Bi7AsTe4 (space group P3m1); PBE+D3(BJ); density: 8.855 g/cm³; mean distance to the nearest neighbour: 3.067 Å; lattice constant a: 4.262 Å; lattice constant c: 24.41 Å; mean distance from the Te site to its first shell of neighbours: 3.212 Å
Sc4GaN5 (space group C2/m); GGA-PBEsol; density: 4.898 g/cm³; mean distance to the nearest neighbour: 2.195 Å; lattice constant a: 10.34 Å; lattice constant b: 3.131 Å; lattice constant c: 7.644 Å; β of the conventional cell: 118.8 °
ZrSSe (space group R3m); r2SCAN+D3(BJ); density: 4.661 g/cm³; mean distance to the nearest neighbour: 2.623 Å; lattice constant a: 3.626 Å; mean distance from the Zr site to its 6 nearest neighbours: 2.646 Å
Ga4Al4N7Sb (space group Cm); GGA-PBEsol; density: 5.025 g/cm³; mean distance to the nearest neighbour: 1.951 Å; lattice constant a: 22.57 Å; lattice constant b: 3.196 Å; lattice constant c: 5.742 Å; β of the conventional cell: 104.5 °
Zr2NbSiO8 (space group Cmmm); GGA-PBE; density: 5.196 g/cm³; mean distance to the nearest neighbour: 1.918 Å; lattice constant a: 6.635 Å; lattice constant b: 6.658 Å; lattice constant c: 6.242 Å; mean distance from the Nb site to its 6 nearest neighbours: 2.067 Å
TiGeO4 (space group Pnc2); r²SCAN; density: 5.251 g/cm³; mean distance to the nearest neighbour: 1.870 Å; lattice constant a: 4.852 Å; lattice constant b: 4.472 Å; lattice constant c: 5.378 Å; mean distance from the Ti site to its 6 nearest neighbours: 1.971 Å
NaLaVO4 (space group I4mm), magnetic moments reversed on every other (101) plane; GGA-PBE; density: 5.168 g/cm³; mean distance to the nearest neighbour: 2.049 Å
NaLiSe2 (space group P63/mmc); GGA-PBEsol; density: 3.505 g/cm³; mean distance to the nearest neighbour: 2.638 Å